When wurtzite BN ((10-10) biaxial strain, ε = -0.8%) is calculated with r2SCAN+D3(BJ)-ATM, the calculated E_gap is 5.70 eV. In the lab, unstrained BN (hexagonal, P63/mmc) shows a band gap of 5.96 eV (indirect).

We ran LDA on monoclinic ordered Hf0.5Ti0.5I4 (space group P2) and found that its formation energy per atom is -1.20 eV per atom.

When monoclinic indium gallium nitride (InGa2N3) (space group Cm) ([010] axis strained uniaxially by -2%) is calculated with GFN1-xTB (tight binding), the volume is 14.0 A^3/atom.

We ran AM05 on NiIn2 (space group Fm-3m) and found that its calculated E_gap is 0.00 eV.

We ran PET-OMat-S (machine-learned potential) on cubic C1 Si2 (space group Fd-3m) and found that its formation energy per atom is 0.68 eV per atom.

When Ti3Mo3C2P4 (space group P-3m1) is calculated with r²SCAN, the volume is 13.3 A^3/atom.

We ran PBE on tetragonal strontium titanium ruthenium oxide (Sr2TiRuO6) (space group P4/mmm) ([100] axis strained uniaxially by -3%) and found that its c lattice constant is 3.917 Å, its ρ_calc is 5.769 g/cm^3, its nearest-neighbor distance averaged over all atoms is 2.105 Å, its shortest O–neighbor distance in the first coordination shell is 1.946 Å, its maximum distance from O to its first-shell neighbors is 1.984 Å and its mean transverse strain ε_trans is 0.859 %.

When trigonal ordered MoS0.5Se1.5 (space group P-3m1) is calculated with r2SCAN+rVV10 (remark: doubtful: it includes the strain energy of another functional's geometry), the formation energy per atom is -0.81 eV per atom.

When NiCo3Si8 (space group Cmmm) is calculated with PET-OMat-S (machine-learned potential), the formation energy per atom is -0.44 eV per atom.

We ran PBEsol on LaPbAlTiO6 (space group F-43m) (+3% uniaxial strain along [001], other dimensions held) and found that its calculated direct band gap is 2.653 eV.

When hexagonal sodium tin phosphide (NaSnP) (space group P6_3mc) (under biaxial strain of +3% in the (10-10) plane, other dimensions fixed) is calculated with PBE (remark: doubtful), the one-third of the trace of the high-frequency dielectric tensor is 10.65 and the n_avg (long-wavelength limit, mean over directions) is 3.264.

We ran HSE06@PBE on monoclinic Al2 Ge1 O7 Si1 (space group Cm) and found that its calculated direct band gap is 5.585 eV.

When tetragonal scandium manganese aluminum carbide (ScMn2AlC) (space group P4/mmm) (ferromagnetic order) is calculated with WC, the magnetization M is 0.48 μ_B/atom.

We ran LAK on a two-dimensional structure of Ge3 O9 Sb2 (uniaxial ΔL/L_0 = +1.5% along the in-plane direction orthogonal to a shortest lattice vector) and found that its ionization potential is 6.67 eV.

We ran PBE on trigonal ordered InAs0.5Sb0.5 (space group P3m1) ([0001] axis strained uniaxially by +1.5%) and found that its mean transverse strain ε_trans is -0.303 %.

We ran LDA on zinc-blende ZnSe (space group F-43m) (remark: doubtful) and found that its one-third of the trace of the high-frequency dielectric tensor is 7.525 and its n_avg (long-wavelength limit, mean over directions) is 2.743. Experimentally, ZnSe (F-43m) has an electronic permittivity of 6.1 (zincblende) and a refractive index of 2.44 (in the infrared).